Simulation summary

PBEsol ΔSCF on r2SCAN+rVV10 geometries run on amorphous HfO2 with 6.7 OH groups/nm², Cl atom (in Cl3Ge; bonded to Ge; one of 3 alike) of reacted GeCl4 (split into Cl3Ge (on O) and Cl (on Hf)), coverage = 0.84/nm2 (remark: its lab check passed, but had no case like this; one small patch, and a learned potential made the glass; other products may be lower) finished: Cl 2p3/2 core ionization energy (relative to the vacuum level of the surface with no adsorbate, calibrated using one experimental peak) = 204.62 eV